Calculated properties

crystal	case	method	result
bare RuAl(110) slab	recoil ejection of Al from the surface, kick along the outward normal to the Al atom, which has 6 Al-Ru and 4 Al-Al bonds to the surface and lies 0.01 Å below the highest atom, 1.00 nm² cell at 0 K, one trajectory after a recoil of 7.821 eV	r2SCAN molecular dynamics	height of the Al atom above its initial position at 7.29 fs 0.54 Å; height of the Al atom above its initial position at 15 fs 1.08 Å; height of the Al atom above its initial position at 22 fs 1.52 Å; height of the Al atom above its initial position at 31.51 fs 2.05 Å; height of the Al atom above its initial position at 42.53 fs 2.59 Å; height of the Al atom above its initial position at 52.99 fs 3.03 Å
clean (111)-oriented aluminum surface	recoil ejection of Al from the surface, kick 25° from the outward normal at a random open azimuth to the Al atom, which has 9 Al-Al bonds to the surface and is outermost, 0.83 nm² cell at 0 K, one trajectory after a recoil of 5.38 eV	r2SCAN molecular dynamics	height of the Al atom above its initial position at 10.12 fs 0.56 Å; height of the Al atom above its initial position at 19.36 fs 1.06 Å; height of the Al atom above its initial position at 29.1 fs 1.56 Å; height of the Al atom above its initial position at 39.37 fs 2.06 Å; height of the Al atom above its initial position at 50.34 fs 2.56 Å; height of the Al atom above its initial position at 62.27 fs 3.04 Å
bare NiAl(110) slab	recoil ejection of Al from the surface, kick along the outward normal to the Al atom, which has 6 Al-Ni and 4 Al-Al bonds to the surface and is outermost, 0.92 nm² cell at 0 K, one trajectory after a recoil of 6.623 eV	r2SCAN molecular dynamics	height of the Al atom above its initial position at 7.91 fs 0.54 Å; height of the Al atom above its initial position at 16.28 fs 1.07 Å; height of the Al atom above its initial position at 23.92 fs 1.52 Å; height of the Al atom above its initial position at 34.25 fs 2.05 Å; height of the Al atom above its initial position at 46.12 fs 2.59 Å; height of the Al atom above its initial position at 57.36 fs 3.03 Å